{"compound": "triclinic C11H8ClN3O", "space_group": "P-1, triclinic", "method": "HSE06 hybrid DFT", "computed band gap [eV]": 3.41}
{"compound": "monoclinic Ag2O7P2", "space_group": "C2/m, monoclinic", "method": "r2SCAN meta-GGA", "Neel temperature [K]": 115, "mean field temperature [K]": 272, "Curie Weiss temperature [K]": -157, "magnon bandwidth [meV]": 203, "fastest magnon speed [km/s]": 78, "slowest magnon speed [km/s]": 16}
{"compound": "tetragonal LaLiOTe", "space_group": "P4/nmm, tetragonal", "method": "r2SCAN meta-GGA", "electron mass (in the ab plane) [m_e]": 2.1, "electron mass (along c) [m_e]": 0.64}
{"compound": "gamma-eucryptite (AlLiO4Si)", "space_group": "Pc, monoclinic", "method": "r2SCAN meta-GGA", "mean Bader basin volume (Li) [Å³]": 3.2, "mean Bader basin volume (Al) [Å³]": 3.5, "mean Bader basin volume (Si) [Å³]": 2.8, "mean Bader basin volume (O) [Å³]": 17.8}
{"compound": "ZrAl3-type InPd3", "method": "r2SCAN meta-GGA", "states at the Fermi level per eV per atom of its element (Pd 4d)": 0.15, "states at the Fermi level per eV per atom of its element (In 5s)": 0.085, "states at the Fermi level per eV per atom of its element (In 5p)": 0.13}
{"compound": "tetragonal Ca2Ge3Ir4Ta", "space_group": "P-4m2, tetragonal", "method": "r2SCAN meta-GGA", "width of hyperbolic range [eV]": 0.00, "mean interband ε2 from 800 to 2500 nm": 23}
{"compound": "hexagonal CrPTa", "space_group": "P-62m, hexagonal", "method": "r2SCAN meta-GGA", "resistivity times mean free path along worst axis [×10⁻¹⁶ Ω m²]": 35.6}
{"compound": "MgMn5O7F", "space_group": "R3m", "method": "r²SCAN+U", "elastic constant (C11) [GPa]": 225, "elastic constant (C12) [GPa]": 118, "elastic constant (C13) [GPa]": 96.0, "elastic constant (C33) [GPa]": 231, "elastic constant (C44) [GPa]": 45.8, "elastic constant (C14) [GPa]": 16.7}
{"compound": "orthorhombic BaCuS3Sm", "space_group": "Cmcm, orthorhombic", "method": "r2SCAN meta-GGA", "electrons per atom (filled shells, Ba 5p)": 6.0, "band centre from the valence band top (filled shells, Ba 5p) [eV]": -12.79, "electrons per atom (filled shells, Sm 5d)": 2.0, "electrons per atom (filled shells, Cu 3d)": 9.7, "band centre from the valence band top (filled shells, Cu 3d) [eV]": -1.69, "electrons per atom (filled shells, S 3p)": 5.0}
{"compound": "monoclinic AuBi3Pd6", "space_group": "C2/m, monoclinic", "method": "r2SCAN meta-GGA", "mean Bader basin volume (Pd) [Å³]": 17.9, "mean Bader basin volume (Au) [Å³]": 24.5, "mean Bader basin volume (Bi) [Å³]": 22.2}
{"compound": "trigonal Cl6NiPuTl", "space_group": "P-31c, trigonal", "method": "r²SCAN+U", "nearest neighbours (Ni–Cl) [Å]": 2.44, "nearest neighbours (Pu–Cl) [Å]": 2.74, "nearest neighbours (Tl–Cl) [Å]": 3.21}
{"compound": "triclinic C13H21BrMgO", "space_group": "P-1, triclinic", "method": "r²SCAN+rVV10", "distance to the next valence band [eV]": 0.00}
{"compound": "LuH3", "space_group": "P-3c1", "method": "r2SCAN meta-GGA", "reflectance (450 nm) [%]": 32, "reflectance (550 nm) [%]": 28, "reflectance (633 nm) [%]": 27, "reflectance (650 nm) [%]": 27}
{"compound": "monoclinic Ag3Br2F6Rh", "space_group": "C2/m, monoclinic", "method": "r2SCAN meta-GGA", "volume [Å³ per atom]": 17.2}
{"compound": "CaFe3Ti4O12", "space_group": "Im-3", "method": "r²SCAN+U", "other spins edge below the valence band top [eV]": 0.27, "other spins edge above the conduction band bottom [eV]": 0.05}
{"compound": "monoclinic H6O10Rb2STe", "space_group": "P21/c, monoclinic", "method": "r²SCAN shifted to the HSE06 gap", "onset of direct absorption at 1 per μm [eV]": 5.88, "computed onset above band gap [eV]": 0.39, "onset of direct absorption at 10 per μm [eV]": 7.05, "direct absorption at 589 nm [per μm]": 0.00, "efficiency of an ideal solar cell 0.5 μm thick by direct absorption [%]": 0.0}
{"compound": "tetragonal Ca2CuRh3Sb4", "space_group": "P-4m2, tetragonal", "method": "r2SCAN meta-GGA", "field gradient Vzz (Ca) [×10²¹ V/m²]": 0.68, "field gradient's asymmetry (Ca)": 0.92, "quadrupole coupling size (Ca) [MHz]": 0.670, "highest NQR line (Ca) [MHz]": 0.130, "field gradient Vzz (Cu) [×10²¹ V/m²]": 0.41, "field gradient's asymmetry (Cu)": 0.00}
{"compound": "hexagonal BaPt4Sn2Sr", "space_group": "P-6m2, hexagonal", "method": "r2SCAN meta-GGA", "quadrupole coupling size (Sr) [MHz]": 52.6, "highest NQR line (Sr) [MHz]": 8.76, "field gradient Vzz (Sn) [×10²¹ V/m²]": 16.5, "field gradient's asymmetry (Sn)": 0.00}
{"compound": "orthorhombic AlScSi", "space_group": "Pnma, orthorhombic", "method": "r2SCAN meta-GGA", "mean Bader charge (Sc) [e]": 1.41, "mean Bader charge (Al) [e]": 1.27, "mean Bader charge (Si) [e]": -2.69}
{"compound": "tetragonal AuRu4Zr5", "space_group": "P4/mmm, tetragonal", "method": "r2SCAN meta-GGA", "absorption of a small sphere in water (400 to 700 nm) [μm²/μm³]": 12, "absorption of a small sphere in water (700 to 1350 nm) [μm²/μm³]": 5.0}
{"compound": "triclinic C15H19AgBrN3O", "space_group": "P-1, triclinic", "method": "r²SCAN+rVV10", "electron mass (at 2° from a) [m_e]": 2.7, "electron mass (at 3° from the normal to the ab plane) [m_e]": 15}
{"compound": "RbBa2PtO4", "space_group": "I4/mmm", "method": "r2SCAN meta-GGA", "hole mass (in the ab plane) [m_e]": 5.8, "hole mass (along c) [m_e]": 8.1}
{"compound": "tetragonal AuLa2NRu", "space_group": "P4/mmm, tetragonal", "method": "r2SCAN meta-GGA", "colour CIELAB (L*)": 81, "colour CIELAB (a*)": -2, "colour CIELAB (b*)": 10, "colour CIELAB (C*)": 10}
{"compound": "monoclinic BiISe2Sr4", "space_group": "P2/m, monoclinic", "method": "r²SCAN+rVV10", "nearest neighbours (Sr–Se) [Å]": 3.10, "nearest neighbours (Sr–Bi) [Å]": 3.27, "nearest neighbours (Sr–I) [Å]": 3.37}